CaIn2O4 (I4/mmm) by rev-vdW-DF2 (remark: doubtful: the cell is unstable against strain in DFT) -> C11 231.3 GPa, C12 39.08 GPa, C13 82.14 GPa, C33 323.4 GPa, C44 -9.37 GPa
monoclinic MnAu₃Cu (C2/c, monoclinic) by SevenNet-0 (machine-learned potential) (remark: doubtful: it relaxed to a cell whose proportions differ from the given one's by over 8%) -> E_form -0.06 eV per atom
Nb2SnVS8 (Pmm2) by HSE06+D3(BJ) (remark: doubtful: the cells may be in different spin or electronic states, so their differences needn't come from the stated change) -> net magnetization 0.09 Bohr magnetons per atom
tetragonal NiPd₂Fe (P4/mmm, tetragonal), ε_biax = -1% in the (001) plane by PBEsol -> net magnetization 1.13 Bohr magnetons per atom
monoclinic tricalcium divanadate (C2/m, monoclinic), under uniaxial strain of -1.5% in the [010] direction by GW (G₀W₀@r2SCAN) -> theoretical band-gap energy 5.82 eV [experiment: unstrained Ca3V2O8 (R3c): optical gap 3.5 eV (fundamental absorption boundary, optical absorption)]
β-NiMn by LDA -> net magnetization 2.05 Bohr magnetons per atom
tetragonal La₄Cu₄O₄SSe₃ (P4mm, tetragonal), under uniaxial strain of +0.8% in the [110] direction by r2SCAN -> theoretical band-gap energy 1.87 eV
monoclinic Ni₃Ag₂Al (C2/m, monoclinic) by HSE06 (remark: doubtful: it includes the strain energy of another functional's geometry) -> E_form 0.01 eV per atom
cubic Ba₂WInO₆ (Fm-3m, cubic) by r2SCAN -> B_0 162 GPa
tetragonal Rh₄AuMg₃ (I4₁/amd, tetragonal) by r2SCAN+rVV10 -> theoretical band-gap energy 0.00 eV
orthorhombic Cd₃STe₂ (Imm2, orthorhombic), ε_biax = -2% in the (001) plane by LDA (remark: doubtful) -> hole effective mass (harmonic mean over directions) 0.125 m_e
InGa3BP5 (R3m), -2.25% biaxial strain in the (11-20) plane by MACE-MPA-0 (machine-learned potential) -> cell volume per atom 19.6 Å^3/atom
hexagonal CsPuCO₅ (P6₃/mmc, hexagonal) by PBEsol -> net magnetization 0.38 Bohr magnetons per atom
rhombohedral IrYF₆ (R-3, rhombohedral) by LC-ωPBE -> theoretical lowest direct band-gap energy E_dir 10.62 eV
orthorhombic Sr₂Cu₂O₅ (Pbam, orthorhombic), [001] axis strained by -3%, remaining dimensions unchanged by HSE06 -> E(ε) − E(0) 9.988 meV atom⁻¹, σ_uniaxial (tensile > 0) -9.034 GPa
Ag9InSn2 (P-6m2) by AM05 -> E_form 0.07 eV per atom